gaseous TaCl5(py)⁻, doublet, anion of: pentachloro(pyridine)tantalum by ωB97X-D3(BJ) => zero-point energy 2.655 eV
amorphous phase of In-Ga-Zn-O with 10:1:1 cation stoichiometry, O atom (neighbours In at 2.07 Å (which has 5 O), In at 2.15 Å (6 O), In at 2.19 Å (6 O)), defect-free, quenched sample 2 by r2SCAN ΔSCF (remark: not checked against measurements; a learned potential made the glass) => O 1s BE shift vs. mean O BE of the defect-free film -0.50 eV
the aqueous oxidation of the Si-B bond of SiH2(OH)-BH3⁻ (a cluster model of boron-doped silicon) by peracetic acid, 3 further explicit waters, etchant at 1 mol/L, one-step oxidation by ωB97M-V/SMD//B3LYP-D4 (remark: this method missed its lab check) => activation free energy at 25 °C (largest rise from the reactants or any earlier minimum) 106.9 kJ mol⁻¹, log₁₀(k_TST/s⁻¹) per bond (25 °C, [etchant] = 1 M) -5.9, decimal logarithm of the second-order Eyring rate coefficient per bond in dm³ mol⁻¹ s⁻¹ at 25 °C and infinite dilution -5.9
[RhCl5(H2O)]2- in aqueous media, octahedral, singlet by B3LYP-D4/C-PCM with no outer waters => minimum rhodium-to-chlorine bond distance 2.344 Å, longest bonded Rh–Cl distance 2.402 Å, rhodium–water bond length 2.146 Å
reaction Ta(N(CH3)2)3(NH)* → Ta(N(CH3)2)3N* + H* on N-terminated ε-TaN(10-11) by RPBE//rev-vdW-DF2 (remark: this method puts whole depositions too far uphill) => reaction energy at infinite separation of the adsorbed species -0.76 eV
Pca2₁ HfO2 with 3.12% Mg on cation sites, compensated by vacancies on 1.56% of O sites, (001) film at -3% biaxial strain, one quasi-random Hf31MgO63 cell, single domain, axis 1 the long one and 3 along the polarization as counted from fluorite by DFT-LDA (remark: not checked against measurements) => 33 component of the piezoelectric stress tensor e -0.43 C/m², 31 component of the piezoelectric stress tensor e -0.28 C/m², 32 component of the piezoelectric stress tensor e -1.54 C/m², 15 component of the piezoelectric stress tensor e 0.11 C/m², 24 component of the piezoelectric stress tensor e 0.92 C/m²
β-Si3N4, defect pair of silicon-site hafnium and silicon-site carbon (HfSi–CSi), charge -3, C1 symmetry, local vibrational mode: the highest of 2 found about its light atoms, mainly a stretch of N-C by DFT (r2SCAN) (remark: the defect has a further local mode, which wasn't calculated) => harmonic isotopic shift Δν relative to ¹²C on ¹³C labeling of the defect's C atom -28.7 1/cm, ν_harm(¹⁵N) − ν_harm(¹⁴N) for substitution of one N at a distance of 1.38 Å from the defect C -12.3 1/cm
ruthenium–cesium neutral-atom pair in isolation, lowest electronic state found, head-on collision, by centre-of-mass energy by scalar-relativistic MP2 (remark: not checked against measurements) => internuclear separation at closest approach for E = 1000 eV 0.718 Å, internuclear separation at closest approach for E = 3000 eV 0.519 Å
sulfur segregated at the Rh(111)∥N-terminated wz-AlN(000-1) coincidence interface, substituting for Rh 2.5 Å from the interface plane, one solute atom per 0.75 nm², matched at 4:3 surface cells, rotated by 30°, AlN strained by -0.1% and -0.1% by DFT (r2SCAN) (remark: not checked against measurements; an idealized interface, with no sites tried inside the AlN) => ΔE_seg (bulk Rh substitutional reference, negative = exothermic segregation) -0.42 eV
V_O near the interface of m-ZrO2 (001) over amorphous SiO2, 1.5 Å into the monoclinic ZrO2 from interface 1, at a site bonded to 3 Zr by TASK (remark: one site in one model; the same calculation in HSE06 missed its lab check) => effective correlation energy U for defect charge q = 0 0.80 eV, effective correlation energy U for defect charge q = -1 0.66 eV
Si–H bond cleavage in the silicon cluster model Si(SiH3)3-H by NH2O⁻ in aqueous solution, 3 further explicit waters, etchant at 1 mol/L, associative path by DLPNO-CCSD(T)/CBS//B3LYP-D4 plus ωB97M-V/SMD solvation (remark: this method missed its lab check; the change with temperature is unreliable) => log₁₀(k_TST/s⁻¹) per bond (80 °C, [etchant] = 1 M) -1.9
gas-phase dissociation TiCpF⁺ → TiF + Cp⁺ by ωB97M-V//ωB97X-D3(BJ) (remark: not checked against measurements; unsure, as CCSD(T) disagrees) => fragmentation energy at 0 K 6.29 eV
gaseous GeH2(OMe)2⁻, doublet, anion of: dimethoxygermane by ωB97X-D3(BJ) (remark: the ion is at best metastable) => zero-point energy 2.617 eV
Ga-Zn-O in the amorphous phase (Ga:Zn at. ratio 1:2), Ga atom (bonded to 4 O; 3.00 Å from the defect) at interstitial H (charge -1; as a hydroxyl; nearest metals Zn at 2.4 Å, Ga at 2.5 Å, Zn at 2.5 Å, Zn at 2.5 Å and Ga at 3.0 Å) by DFT (r2SCAN) (remark: not checked against measurements; a learned potential made the glass; metals trap two of the electrons, and in HSE06 such forms are almost never as stable as charge +1; without the cell's charged background, about 0.2 eV higher per unit of positive charge; with the core hole its sign may differ) => initial-state ΔBE(Ga 1s) vs. the Ga mean in the defect-free film -0.23 eV, Ga 1s BE shift (initial state only, same atom, defective minus pristine) -0.14 eV
clean Ru(0001), ordered monolayer of the amine C4H11N (R-NH2 → RNH2*, R = butyl), 3.97 molecules per nm², 1 per cell by rev-vdW-DF2 (remark: not checked against measurements) => energy change per molecule on reaction of the gas with the uncoated surface (negative if energy is released) -1.35 eV, energy change per unit area on reaction of the gas with the uncoated surface (negative if energy is released) -5.4 eV/nm², work function of the bare surface 5.36 eV
oxygen vacancy near the a-Al2O3/a-InGaZnO4 interface, 2.5 Å into the amorphous InGaZnO4 from interface 2, at a site bonded to 1 Ga + 2 In + 1 Zn, Fermi level at the VBM of amorphous InGaZnO4, against O2 molecules by HISS (remark: one site in one model; a nearby site is lower; a lower state of another sort isn't counted; not checked against measurements) => defect formation energy in charge state +1 2.09 eV